Computed values

Crystal; Space group; System; Method; Remark; Result
AlV₃Nb₂; P6₃/mmc; (101̄0) face, 12.7 Å slab; HISS; doubtful: it includes the strain energy of another functional's geometry; surface energy 2.49 J/m²
HfZrS3Te; Pm; sheet, 1 layer; PET-OMat-S (machine-learned potential); doubtful: it includes the strain energy of another functional's geometry; energy of formation -1.39 eV per atom
Ga₈Pd₆Mg; -; (101̄1) slab, thickness ≈ 12 Å, indices referred to the ordered cell; DFT-PBEsol; -; work function 4.53 eV
Nb₃Ta₁₀; P1̄; (010) face, 16.2 Å slab; DFT-r2SCAN; -; work function 3.87 eV
AlZr₄N₂; Cmcm; -; DFT-HSE06; -; density of states within about 0.4 eV of the Fermi level 0.326 states/eV per atom
Cr₂Ti₂CN₃; R3̄m; -; DFT-PBEsol; -; volume 8.8 Å³ per atom
In7P6Sb; P1; -; DFT-HSE06; -; "calculated widest gap near the Fermi level 0.776 eV; calculated gap between filled and empty levels 0.776 eV"
PtScMg; P6̄2m; (101̄0) face, 12.3 Å slab; DFT-r2SCAN; -; surface energy 1.31 J/m²
CuSrBaGe; R3m; (112̄0) face, 6.5 Å slab; DFT-r2SCAN; -; "mean distance to the nearest neighbour 2.783 Å; distance between the film's outermost nuclei 4.738 Å; shortest distance between two atoms 2.377 Å"
Y2Ni4Ga3Si; P-4m2; -; DFT-PBEsol; -; density of states within about 0.4 eV of the Fermi level 0.628 states/eV per atom
Mg3Ag4Al; I4/mmm; Au substituting for Mg (14-fold site), 16.7% Au; DFT-r2SCAN; -; density of states within about 0.4 eV of the Fermi level 0.257 states/eV per atom
BiLaO₂Te; I4mm; neutral missing lanthanum atom, 25-site supercell; DFT-r2SCAN; -; net spin moment of the cell 1 μB